Calculated properties

rVV10 run on C12H8N2Se4 in P-1, no. 2 finished: computed band gap = 0.42 eV
HSE06 run on Hg2GeSiP4 in I-4, no. 82 finished: computed band gap = 1.50 eV
r²SCAN+D3(BJ) run on Ag3TlGa2Se6 in I-4 finished: computed band gap = 0.33 eV
DD-PBE0 run on tetragonal calcium tungstate, biaxial ε_∥ = +3%, (100) plane finished: computed band gap = 6.40 eV
GGA-PBEsol run on Mo2C in Pbcn, +1.5% biaxial strain in the (100) plane finished: computed band gap = 0.00 eV [observed: unstrained Mo2C (alpha-Mo2C, orthorhombic, Pbcn): band gap = 0 eV (a metal, no gap)]
HSE06+D3 run on Sb2STe2 in P2/m, no. 10 finished: computed band gap = 0.49 eV
MS1 run on MoPt5 in P4/mmm, no. 123 finished: computed band gap = 0.00 eV
HISS run on RuCo7 in P-6m2, no. 187 finished: computed band gap = 0.00 eV